Simulation summary

Task: estimate the DFT (LDA) result for cubic TiS2 (Fd-3m) (remark: without LO-TO splitting).
Answer: highest Γ-point phonon frequency 393 1/cm

Task: estimate the DFT-r2SCAN result for Mg3S2Se (R3m, no. 160) (remark: without LO-TO splitting).
Answer: highest Γ-point phonon frequency 372 1/cm

Q: What does DFT-PBEsol give for Cd6SSe4Te (P3m1) (remark: without LO-TO splitting)?
A: The highest Γ-point phonon frequency is 272 1/cm.

Q: What does optPBE-vdW give for CuAl5 (Pmmm, no. 47) (remark: without LO-TO splitting)?
A: The highest Γ-point phonon frequency is 308 1/cm.

Task: estimate the DFT-r2SCAN result for ZnPt2In (Pmm2, no. 25) (-0.5% (010) biaxial strain) (remark: without LO-TO splitting).
Answer: highest Γ-point phonon frequency 191 1/cm

Task: estimate the DFT-PBEsol result for Ta2AlC MAX phase (P63/mmc) (-3% biaxial strain in the (11-20) plane, other dimensions held) (remark: without LO-TO splitting).
Answer: highest Γ-point phonon frequency 738 1/cm

Q: What does DFT-r2SCAN give for tetragonal copper nitroprusside (FeCuC5N6O) (remark: without LO-TO splitting)?
A: The highest Γ-point phonon frequency is 2280 1/cm.

Q: What does DFT-HSE06 give for Sc2ZrGa (P4/mmm) (remark: without LO-TO splitting)?
A: The highest Γ-point phonon frequency is 205 1/cm.

Task: estimate the DFT-PBEsol result for K2PbHfTe4 (P2/m, no. 10) (at a pressure of 0.5 GPa) (remark: without LO-TO splitting).
Answer: highest Γ-point phonon frequency 154 1/cm

Q: What does PET-OMAD-S (machine-learned potential) give for Au2Hg2Sc2TeS5 (P1) (remark: without LO-TO splitting)?
A: The highest Γ-point phonon frequency is 356 1/cm.

Q: What does DFT-HSE06 give for Zn2ScNO2 (Cmc21, no. 36) (remark: without LO-TO splitting)?
A: The highest Γ-point phonon frequency is 620 1/cm.

Q: What does PET-OMat-S+D3(BJ) (machine-learned potential) give for LiMgTeI (R3m, no. 160) (remark: without LO-TO splitting)?
A: The highest Γ-point phonon frequency is 340 1/cm.

Q: What does DFT-r2SCAN give for NaAg2ScCl6 (R-3, no. 148) (under uniaxial strain of +2% in the [1-100] direction) (remark: without LO-TO splitting)?
A: The highest Γ-point phonon frequency is 283 1/cm.

Q: What does DFT-r2SCAN give for InGaPSb (R3m, no. 160) (under uniaxial strain of +3.6% in the [0001] direction) (remark: without LO-TO splitting)?
A: The highest Γ-point phonon frequency is 303 1/cm.

Task: estimate the DFT-HSE06 result for YPt2Sn (Fm-3m) (remark: without LO-TO splitting).
Answer: highest Γ-point phonon frequency 177 1/cm

Q: What does DFT-PBEsol give for HgCd4SSe4 (R3m) (remark: without LO-TO splitting)?
A: The highest Γ-point phonon frequency is 271 1/cm.